Computed values

Within DFT-r2SCAN, beta-manganese dioxide [P42/mnm, #136] is found to have a magnetization M of 0.00 μB/atom.
Sr2Cu(PO4)2 [C2/m, #12] was studied in DFT-r2SCAN, where its magnetization M equals 0.00 μB/atom.
Within DFT-r2SCAN, MgTa2Ru3 [P-3m1, #164] is found to have a magnetization M of 0.00 μB/atom.
Within r2SCAN+D4, AsTe [P-3m1, #164] is found to have a magnetization M of 0.00 μB/atom.
PrNiSn2 [Cmcm, #63] was studied in DFT-r2SCAN (remark: 4f moments left out), where its magnetization M equals 0.00 μB/atom.
Within r2SCAN+rVV10, NaSnSbTe3 [P3m1] is found to have a magnetization M of 0.00 μB/atom.
Within r2SCAN+rVV10, Ag2PbHgSe2S2 [C2, #5] is found to have a magnetization M of 0.00 μB/atom.
Sr3Ga2O6 [I4/mmm, #139] was studied in r2SCAN+rVV10, where its magnetization M equals 0.00 μB/atom.
Y2Cd3In3 [Pmmm, #47] was studied in DFT-PBEsol, where its magnetization M equals 0.00 μB/atom.
Within r2SCAN+rVV10, Ba4Ta2O9 [P63/m] is found to have a magnetization M of 0.00 μB/atom.
Within r2SCAN+rVV10, PbBi2TeSe3 [P21/m, #11] is found to have a magnetization M of 0.00 μB/atom.
ilmenite-type TiSnO3 [R-3, #148] was studied in r2SCAN+rVV10, where its magnetization M equals 0.00 μB/atom.
SrLaMgRuO6 [P21] was studied in DFT-r2SCAN, where its magnetization M equals 0.00 μB/atom.
Ca3Pb2O7 [Cmc21] was studied in DFT-r2SCAN, where its magnetization M equals 0.00 μB/atom.
ErMn2Si2 [I4/mmm, #139] was studied in DFT-r2SCAN (remark: 4f moments left out), where its magnetization M equals 0.00 μB/atom.
Hf8Zr7TaO32 [P1, #1] was studied in DFT-r2SCAN (remark: the magnetic order is undecided), where its magnetization M equals 0.02 μB/atom.
Ho5CoBi2 [Pnma] was studied in r2SCAN+rVV10 (remark: 4f moments left out), where its magnetization M equals 0.03 μB/atom.
Within r2SCAN+U+rVV10, TiGeO3 [R-3, #148] is found to have a magnetization M of 0.00 μB/atom.
Li2FeW2O8 [P-1, #2] was studied in r2SCAN+rVV10, where its magnetization M equals 0.00 μB/atom.
Within r2SCAN+rVV10, Sc2Mg2Ni [I4/mmm, #139] is found to have a magnetization M of 0.00 μB/atom.
Within DFT-r2SCAN, Ag8Mg3Ga4MoF28 [Pm, #6] is found to have a magnetization M of 0.00 μB/atom.
CePdAl [P-62m] was studied in DFT-r2SCAN (remark: the magnetic order is undecided), where its magnetization M equals 0.35 μB/atom.
Co2ZrSn [P4/mmm, #123] was studied in DFT-r2SCAN, where its magnetization M equals 0.00 μB/atom. When Co2ZrSn (L2_1, Fm-3m) is measured, the saturation moment per atom is 0.378 μB.
Ba8PbSn7O16 [P1, #1] was studied in r2SCANh, where its magnetization M equals 0.00 μB/atom.